First-principles data

Calculations on CaBiF$_{5}$ in P2$_{1}$/c with r²SCAN yield a mean Ca Bader volume of 11.6 Å³, a mean Bi Bader volume of 18.1 Å³ and a mean F Bader volume of 14.8 Å³.
With r²SCAN, we obtain for SrCa$_{2}$Cu$_{6}$ in P6/mmm an Im ε$_{inter}$ at ħω = 0.5 eV of 51, an Im ε$_{inter}$ at ħω = 0.75 eV of 13, an Im ε$_{inter}$ at ħω = 1 eV of 7.0, an Im ε$_{inter}$ at ħω = 1.25 eV of 18, an Im ε$_{inter}$ at ħω = 1.5 eV of 15 and an Im ε$_{inter}$ at ħω = 2 eV of 8.9.
With r²SCAN shifted to the HSE06 gap, we obtain for AgHg$_{2}$PO$_{4}$ in Pbam a long-wavelength index of refraction of 2.15, an electronic dielectric constant of 4.63, a RI at 589 nm of 2.26, a Δn(λ → ∞) of 0.210, a birefringence at a wavelength of 589 nm of 0.263 and a direct-transition absorption onset at α = 1 × 10⁴ cm⁻¹ of 3.17 eV.
With HSE, we obtain for Ba$_{6}$N$_{3}$Se in P2$_{1}$/m a computed band gap of 0.00 eV.
Calculations on Pr$_{2}$InGe$_{2}$ in P4/mbm with r²SCAN (remark: metallic, and in good metals electrons carry most of the heat) yield an electronic contribution to the thermal conductivity at 300 K (Wiedemann–Franz law) of 14 W/mK, a B/G ratio of 1.78, a longitudinal elastic wave velocity (v$_{l}$) of 4.02 km s⁻¹, a transverse sound velocity of 2.28 km s⁻¹, a mean sound speed of 2.53 km s⁻¹, a Θ$_{D}$ of 257 K and an amorphous limit of the lattice thermal conductivity of 0.55 W/mK.
With r²SCAN+U+rVV10 shifted to the HSE06 gap, we obtain for Cs$_{2}$MoBr$_{2}$Cl$_{4}$ in I4/mmm an ordinary refractive index at 589 nm of 2.06 and a refractive index along the c axis at 589 nm of 2.00.
With r²SCAN, we obtain for Fe$_{4}$Co$_{3}$ in C2/m a saturation magnetic polarisation J$_{s}$ of 2.45 T and a spin polarization at the Fermi level of -32 %.
With r²SCAN+rVV10, we obtain for Cs$_{2}$PaNpS$_{4}$ in P2/m a max. atomic-sphere spin moment m$_{s}$ of 3.72 μ_B.
With r²SCAN+rVV10, we obtain for ordered Mg$_{0.5}$Cd$_{0.5}$Se in Pc a ΔE$_{f}$ of -1.03 eV per atom.
Calculations on Au$_{4}$Ga in Cmmm with r²SCAN yield an absorption cross section per particle volume (C$_{abs}$/V) for a small sphere immersed in water, 400 to 700 nm of 23 μm²/μm³ and an absorption cross section per particle volume (C$_{abs}$/V) for a small sphere immersed in water, 700 to 1350 nm of 2.0 μm²/μm³.
Calculations on ZnMoF$_{5}$ in P2$_{1}$/c with r²SCAN+U yield a B$_{0}$ of 18 GPa.
Calculations on Ca$_{2}$Rh$_{3}$IrGa$_{4}$ in P-4m2 with r²SCAN yield an Im ε$_{inter}$ at ħω = 0.5 eV of 80, an Im ε$_{inter}$ at ħω = 0.75 eV of 50, an Im ε$_{inter}$ at ħω = 1 eV of 41, an Im ε$_{inter}$ at ħω = 1.25 eV of 29, an Im ε$_{inter}$ at ħω = 1.5 eV of 27 and an Im ε$_{inter}$ at ħω = 2 eV of 19.